Computed values

(11-20)-oriented wurtzite aluminum arsenide surface in P6₃mc, slab thickness = 10.0 Å by DFT-PBE → ionization energy 5.45 eV [measured: AlAs (F-43m): ionisation energy 6 eV]
SnNaN in P6₃mc, Sb_Sn defect, 25% Sb substitution by DFT (r2SCAN) (remark: doubtful) → net spin magnetization integrated over the cell 0.111 Bohr magnetons, maximum atom-resolved spin moment 0.045 Bohr magnetons
In₄As₂PSb in P-42m by DFT (LDA) → B_0 58 GPa
NaCoF4 in Cmmm, (010) surface, 7.1 Å film by PBEsol+U → magnetic moment 0.67 μB per atom